Simulation summary

1. Si(100)-(2×1) surface with every surface dimer terminated by one H per atom, etch step Cl2(g) → Cl (on its neighbour Si) + Cl (on the site's own Si), with the surface's Si-Si (the named bond) parted (the first reaction of Cl2 near the Si-Si dimer bond of (*Si)2(*SiH)SiH), 1.18 nm² slab cell: transition-state theory on RPBE//r2SCAN+rVV10 (remark: r2SCAN+rVV10 missed its lab check on barriers; another bond may react more easily) log10 of the rate in s⁻¹ at which a free site reacts over the barrier with the gas at 1 Torr, 25 °C -6.3, log10 of the rate in s⁻¹ at which a free site reacts over the barrier with the gas at 1 Torr, 250 °C -2.3, log10 of the rate in s⁻¹ at which a free site reacts over the barrier with the gas at 1 Torr, 600 °C -0.1
2. clean strained Ge(001)-(2×1), ε_∥ = −1.5%, reaction Ge2H6(g) → GeH3* + GeH3* (dissociative adsorption; the two halves go to facing atoms of two dimer rows) at whichever two nearby dimer atoms give the lowest path (bare Ge and bare Ge), in-plane supercell area 2.48 nm²: transition-state theory on HSE06-D3(BJ)//r2SCAN+rVV10 (remark: r2SCAN+rVV10 missed its lab check on barriers; a lower path may exist) decadic logarithm of the rate per available site in 1/s, from the gas phase over the barrier, at 1 Torr and 300 °C 2.6, decadic logarithm of the rate per available site in 1/s, from the gas phase over the barrier, at 1 Torr and 400 °C 2.4, decadic logarithm of the rate per available site in 1/s, from the gas phase over the barrier, at 1 Torr and 500 °C 2.3, lg(k/s⁻¹), adsorbed state → TS, at 300 °C 7.3, lg(k/s⁻¹), adsorbed state → TS, at 400 °C 8.0, lg(k/s⁻¹), adsorbed state → TS, at 500 °C 8.6
3. Si0.5Ge0.5(100)-(2×1), with one H on each dimer atom, etch step (*Ge)2(*SiH)Ge(OH) + H2O(g) → (*Ge)2Ge(OH)2 + *SiH2 (H2O breaking the Ge-Si dimer bond), 1.22 nm² cell: transition-state theory on r2SCAN+rVV10 (remark: this method missed its lab check on barriers; one random arrangement of the alloy) log10 of the rate in s⁻¹ at which a free site reacts over the barrier with the gas at 1 Torr, 25 °C -14.0, log10 of the rate in s⁻¹ at which a free site reacts over the barrier with the gas at 1 Torr, 250 °C -6.9, log10 of the rate in s⁻¹ at which a free site reacts over the barrier with the gas at 1 Torr, 600 °C -3.1, log10 of the rate coefficient in s⁻¹ for crossing the activation barrier from the adsorbed state, 25 °C -11.5, log10 of the rate coefficient in s⁻¹ for crossing the activation barrier from the adsorbed state, 250 °C -1.4, log10 of the rate coefficient in s⁻¹ for crossing the activation barrier from the adsorbed state, 600 °C 4.0
4. hydroxylated monoclinic HfO2(001) with a bridging OH coverage of 7.6 per nm², etch step *Hf + *OH + HI(g) → *Hf-I + H2O(g) (HI turning OH into H2O), 1.06 nm² slab cell: transition-state theory on RPBE//r2SCAN+rVV10 (remark: not checked against measurements; a barrierless path may exist; the products lie above the transition state) log10 of the rate in s⁻¹ at which a free site reacts over the barrier with the gas at 1 Torr, 250 °C 0.0, log10 of the rate in s⁻¹ at which a free site reacts over the barrier with the gas at 1 Torr, 600 °C 1.0
5. clean Si(001)-(2×1) surface, reaction AsH3(g) → AsH2* + H* (dissociative adsorption; AsH2 goes to the Si atom and H to the P atom) at the two atoms of one dimer (bare Si and bare P), in-plane supercell area 2.36 nm²: transition-state theory on rev-vdW-DF2//r2SCAN+rVV10 (remark: r2SCAN+rVV10 missed its lab check on barriers) decadic logarithm of the rate per available site in 1/s, from the gas phase over the barrier, at 1 Torr and 400 °C 2.1, decadic logarithm of the rate per available site in 1/s, from the gas phase over the barrier, at 1 Torr and 600 °C 2.3, decadic logarithm of the rate per available site in 1/s, from the gas phase over the barrier, at 1 Torr and 800 °C 2.5, decadic logarithm of the rate per available site in 1/s, from the gas phase over the barrier, at 1 Torr and 1000 °C 2.7
6. clean Si0.25Ge0.75(001) surface with (2×1) periodicity, reaction SiH4(g) → SiH3* + H* (dissociative adsorption) at the two atoms of one dimer (bare Si and bare Si), in-plane supercell area 2.51 nm²: transition-state theory on rev-vdW-DF2//r2SCAN+rVV10 (remark: r2SCAN+rVV10 missed its lab check on barriers; one random arrangement of the alloy) decadic logarithm of the rate per available site in 1/s, from the gas phase over the barrier, at 1 Torr and 300 °C 1.9, decadic logarithm of the rate per available site in 1/s, from the gas phase over the barrier, at 1 Torr and 400 °C 2.1, decadic logarithm of the rate per available site in 1/s, from the gas phase over the barrier, at 1 Torr and 500 °C 2.2, lg(k/s⁻¹), adsorbed state → TS, at 300 °C 9.3, lg(k/s⁻¹), adsorbed state → TS, at 400 °C 9.7, lg(k/s⁻¹), adsorbed state → TS, at 500 °C 9.9
7. a-SiO2 surface with OH coverage of 4.1 nm⁻², etch step (*O)SiF3 + H2S(g) → *OH + SiF3(SH)(g) (H2S breaking the last Si-O back bond; once the site has reacted with 2 HF), initial coordination shell of the reacting Si: 3 F at 1.56, 1.57 and 1.57 Å plus 1 O at 1.60 Å, scissile bond 1.60 Å, supercell area 1.45 nm²: transition-state theory on HSE06-D3(BJ)//r2SCAN+rVV10 (remark: r2SCAN+rVV10 missed its lab check on barriers; one patch of a glass that a learned potential made; one site of one small amorphous model; the surface is metastable, as it has a lower form) log base 10 of the number of barrier crossings per second per open site from the gas at 25 °C and 1 Torr -17.2, log base 10 of the number of barrier crossings per second per open site from the gas at 250 °C and 1 Torr -9.0, log base 10 of the number of barrier crossings per second per open site from the gas at 600 °C and 1 Torr -4.5, log₁₀[k(25 °C)/s⁻¹] for reaction from the adsorbed complex -14.2, log₁₀[k(250 °C)/s⁻¹] for reaction from the adsorbed complex -3.3, log₁₀[k(600 °C)/s⁻¹] for reaction from the adsorbed complex 2.5
8. otherwise H-covered 4H-SiC(0001), reaction SiH3Cl(g) → SiH3* + Cl* (dissociative adsorption) at two neighbouring top atoms (bare Si and bare Si), 0.98 nm² cell: transition-state theory on RPBE//r2SCAN+rVV10 (remark: r2SCAN+rVV10 missed its lab check on barriers; a spin crossing wasn't calculated; its electronic state is in doubt) decadic logarithm of the rate per available site in 1/s, from the gas phase over the barrier, at 1 Torr and 1100 °C 1.3, decadic logarithm of the rate per available site in 1/s, from the gas phase over the barrier, at 1 Torr and 1350 °C 1.7, decadic logarithm of the rate per available site in 1/s, from the gas phase over the barrier, at 1 Torr and 1600 °C 2.0
9. bare Rh(111), etch step NF3(g) → 2 F (each on 2 Rh) + F (on 3 Rh) + N (on 3 Rh) (NF3 breaking its N-F bond), 0.99 nm² cell: transition-state theory on rev-vdW-DF2//r2SCAN+rVV10 (remark: not checked against measurements; its electronic state is in doubt; r2SCAN+rVV10's magnetism here may be an artefact) log10 of the rate in s⁻¹ at which a free site reacts over the barrier with the gas at 1 Torr, 600 °C 4.2
10. chlorinated α-Al2O3(0001), with 5.1 terminal Cl and 5.1 bridging OH per nm², etch step *AlCl + *OH + HCl(g) → *AlCl-Cl + H2O(g) (HCl turning OH into H2O), 1.37 nm² slab cell: transition-state theory on HSE06-D3(BJ)//r2SCAN+rVV10 (remark: not checked against measurements) log10 of the rate in s⁻¹ at which a free site reacts over the barrier with the gas at 1 Torr, 25 °C -18.5, log10 of the rate in s⁻¹ at which a free site reacts over the barrier with the gas at 1 Torr, 250 °C -9.7, log10 of the rate in s⁻¹ at which a free site reacts over the barrier with the gas at 1 Torr, 600 °C -4.9, log10 of the rate coefficient in s⁻¹ for crossing the activation barrier from the adsorbed state, 25 °C -11.6, log10 of the rate coefficient in s⁻¹ for crossing the activation barrier from the adsorbed state, 250 °C -1.5
11. OH-terminated amorphous Ta2O5 (4.7 OH/nm²), reaction O-HfCl3* + H2O → O-HfCl2(OH)* + HCl (co-reactant's ligand exchange; following O-H* + HfCl4 → O-HfCl3* + HCl; the grafted Hf is bonded to two O and one OH of the surface), in-plane supercell area 1.27 nm²: transition-state theory on r2SCAN+rVV10 (remark: this method missed its lab check on barriers; a lower path may exist; one patch of a glass that a learned potential made; other bonds change too; the barrier may be largely the molecule's release from another site; the products lie above the transition state) decadic logarithm of the rate per available site in 1/s, from the gas phase over the barrier, at 1 Torr and 200 °C 2.7, decadic logarithm of the rate per available site in 1/s, from the gas phase over the barrier, at 1 Torr and 300 °C 2.7, decadic logarithm of the rate per available site in 1/s, from the gas phase over the barrier, at 1 Torr and 400 °C 2.6, lg(k/s⁻¹), adsorbed state → TS, at 100 °C 1.6, lg(k/s⁻¹), adsorbed state → TS, at 200 °C 4.0, lg(k/s⁻¹), adsorbed state → TS, at 300 °C 5.5
12. H-passivated GaN(0001), except at the reaction site, reaction NH3(g) + CH3* → NH2* + CH4(g) (exchange with a surface group; the molecule's H atom bonds to the surface group's C atom, and the rest of the molecule stays on the surface) at a surface Ga atom, 0.75 ML H coverage, H on an adjacent Ga, 1.05 nm² surface cell: transition-state theory on ωB97M-V//r2SCAN+rVV10 (remark: not checked against measurements) decadic logarithm of the rate per available site in 1/s, from the gas phase over the barrier, at 1 Torr and 700 °C 3.3, decadic logarithm of the rate per available site in 1/s, from the gas phase over the barrier, at 1 Torr and 900 °C 3.1, decadic logarithm of the rate per available site in 1/s, from the gas phase over the barrier, at 1 Torr and 1100 °C 3.0, lg(k/s⁻¹), adsorbed state → TS, at 700 °C 5.0, lg(k/s⁻¹), adsorbed state → TS, at 900 °C 6.4, lg(k/s⁻¹), adsorbed state → TS, at 1100 °C 7.4